Computed values

InKOSe (Pmm2) | PBEsol | mean atomic volume 25.4 Å^3/atom
Ga2TeSe, sheet, two layers, turned 180°, Te over a hollow | LDA (remark: doubtful) | electron affinity 4.61 eV